When gaseous PdCl(tmeda) (name: chloro(tetramethylethylenediamine)palladium) is calculated with ωB97M-V//ωB97X-D3(BJ) (remark: not checked against measurements), the adiabatic ionization energy is 6.44 eV.
We ran PBE0-D3(BJ)//ωB97X-D3(BJ) on gaseous V(NtBu)H3 (name: (tert-butylimido)trihydridovanadium) (remark: not checked against measurements; lacks the spin-orbit correction) and found that its adiabatic ionization energy (the cation is rearranged) is 6.13 eV.
We ran ωB97M-V//ωB97X-D3(BJ) on gaseous In(NH2)(NHtBu) (name: amido(tert-butylamido)indium) (remark: not checked against measurements) and found that its adiabatic ionization energy is 6.23 eV.
We ran ωB97M-V//ωB97X-D3(BJ) on gaseous Ti(NMe2)2(OSiH3) (name: bis(dimethylamido)(siloxo)titanium) (remark: not checked against measurements) and found that its adiabatic ionization energy is 6.22 eV.
When gaseous MoCl4(NiPr2) (name: tetrachloro(diisopropylamido)molybdenum) is calculated with ωB97M-V//ωB97X-D3(BJ) (remark: not checked against measurements), the adiabatic ionization energy is 8.32 eV.
When gaseous Co(SMe2) (name: (dimethyl sulfide)cobalt) is calculated with ωB97M-V//ωB97X-D3(BJ) (remark: not checked against measurements; a ground state's spin is unsure), the adiabatic ionization energy is 5.55 eV.
When gaseous ScCl2(py) (name: dichloro(pyridine)scandium) is calculated with ωB97M-V//ωB97X-D3(BJ) (remark: not checked against measurements), the adiabatic ionization energy is 5.81 eV.
We ran ωB97M-V//ωB97X-D3(BJ) on gaseous Co(NO)(NMe3) (name: nitrosyl(trimethylamine)cobalt) (remark: not checked against measurements; spin-contaminated; a ground state's spin is unsure) and found that its adiabatic ionization energy is 5.91 eV.
When gaseous Ti(iPr)3 (name: triisopropyltitanium) is calculated with ωB97M-V//ωB97X-D3(BJ) (remark: not checked against measurements), the adiabatic ionization energy (the cation is rearranged) is 5.31 eV.
We ran ωB97M-V//ωB97X-D3(BJ) on gaseous Ru(CO)3(NH3) (name: amminetricarbonylruthenium) (remark: not checked against measurements; unsure, as CCSD(T) disagrees) and found that its adiabatic ionization energy is 6.46 eV.
When gaseous CoF(iPr-amd) (name: (N,N'-diisopropylacetamidinato)fluorocobalt) is calculated with ωB97M-V//ωB97X-D3(BJ) (remark: not checked against measurements; a ground state's spin is unsure), the adiabatic ionization energy is 7.62 eV.
When gaseous MnBr(CO)4 (name: bromotetracarbonylmanganese) is calculated with r2SCAN-D4//ωB97X-D3(BJ) (remark: not checked against measurements; this method's vertical and adiabatic electronic energies are in an impossible order, so at least one is poor), the adiabatic ionization energy is 9.16 eV.
When gaseous SnCl2(NMe2) (name: dichloro(dimethylamido)tin) is calculated with B2GP-PLYP-D3(BJ)//ωB97X-D3(BJ) (remark: not checked against measurements; the ion is at best metastable), the adiabatic ionization energy is 7.94 eV.
When gaseous MnEt(CO)5 (name: pentacarbonyl(ethyl)manganese) is calculated with B2GP-PLYP-D3(BJ)//ωB97X-D3(BJ) (remark: not checked against measurements; the double hybrid and the other functionals disagree; spin-contaminated), the adiabatic ionization energy is 8.87 eV.
When gaseous Mn(SiH3)(CO)3 (name: tricarbonyl(silyl)manganese) is calculated with ωB97M-V//ωB97X-D3(BJ) (remark: not checked against measurements; a ground state's spin is unsure), the adiabatic ionization energy is 6.88 eV.
We ran ωB97M-V//ωB97X-D3(BJ) on gaseous SiF2(NiPr2) (name: (diisopropylamido)difluorosilicon) (remark: not checked against measurements; the ion is at best metastable) and found that its adiabatic ionization energy is 6.59 eV.
When gaseous SbCl2(NHtBu) (name: (tert-butylamido)dichloroantimony) is calculated with r2SCAN-D4//ωB97X-D3(BJ) (remark: not checked against measurements; the ion is at best metastable), the adiabatic ionization energy is 8.14 eV.
When gaseous PCl2(NiPr2) (name: dichloro(diisopropylamino)phosphine) is calculated with ωB97M-V//ωB97X-D3(BJ) (remark: not checked against measurements; the ion is at best metastable), the adiabatic ionization energy is 8.41 eV.
When gaseous B(NHtBu)2 (name: bis(tert-butylamido)boron) is calculated with ωB97M-V//ωB97X-D3(BJ) (remark: not checked against measurements), the adiabatic ionization energy is 4.66 eV.
We ran ωB97M-V//ωB97X-D3(BJ) on gaseous PMe(SiMe3) (name: methyl(trimethylsilyl)phosphorus) (remark: not checked against measurements) and found that its adiabatic ionization energy (the cation is rearranged) is 6.87 eV.
When gaseous MoF5(NiPr2) (name: (diisopropylamido)pentafluoromolybdenum) is calculated with ωB97M-V//ωB97X-D3(BJ) (remark: not checked against measurements; the ion is at best metastable), the adiabatic ionization energy is 9.05 eV.
We ran ωB97M-V//ωB97X-D3(BJ) on gaseous PtCl(cod) (name: chloro(1,5-cyclooctadiene)platinum) (remark: not checked against measurements) and found that its adiabatic ionization energy is 6.76 eV.